[DD-PBE0 on HSE06 geometries] m-ZrO2, ruthenium dopant on a zirconium site, charge -3, spin 1/2, about C1 symmetry, nucleus: Zr with 7 O at 1.98 to 2.30 Å, 3.65 Å from the atom with the most spin (remark: not checked against measurements; this charge is never the stable one; the sign means little, as η is near 1): ⁹¹Zr quadrupole coupling constant CQ = -35.0 MHz